Crystal & System & Theory & Remark & Result \\
\hline
isolated neutral Mn–Co diatomic system & lowest state found, E(AB) − E(A) − E(B) & scalar-relativistic CCSD(T) & not checked against measurements & interaction potential at an internuclear distance of 0.6 Å 565.0 eV; interaction potential at an internuclear distance of 0.7 Å 306.6 eV; interaction potential at an internuclear distance of 0.8 Å 176.0 eV; interaction potential at an internuclear distance of 0.9 Å 103.4 eV; interaction potential at an internuclear distance of 1 Å 60.25 eV; interaction potential at an internuclear distance of 1.1 Å 34.94 eV \\
N(CH$_{3}$)$_{2}$-precovered Mo(110) (4.5 N(CH$_{3}$)$_{2}$ per nm²) with adsorbed NH$_{3}$ & 1.12 nm² surface supercell & rev-vdW-DF2 & this method missed its lab check on clean surfaces; the layer rearranges into a higher form than its reference, and a lower one may exist & adsorption energy, with more negative values meaning stronger binding -0.50 eV; change in E$_{ads}$ with respect to the pristine surface (positive = less strongly bound) 0.62 eV \\
pristine (010) facet of Pnma NiSi (smallest lattice constant b) & C atom (bonded to 3 C) of intact adsorbed Pt(MeCp)Me3, surface coverage 0.89 nm⁻² & PBEsol ΔSCF on r²SCAN+rVV10 geometries & its lab check passed, but had no case like this; the thin slab distorts; the surface is metastable, as it has a lower form; partly dissociated, with a bond stretched by over 18%; at best metastable, as a reacted form is lower & Fermi-referenced C 1s XPS binding energy calibrated to a single measured peak 284.50 eV \\
CH$_{3}$CCH/RhAl(110) with mixed Al/Rh termination & - & optB88-vdW//rev-vdW-DF2 & the same calculation in rev-vdW-DF2 missed its lab check & adsorption energy, with more negative values meaning stronger binding -2.20 eV; formation energy referenced to gas-phase CH$_{4}$ and H$_{2}$ 2.57 eV \\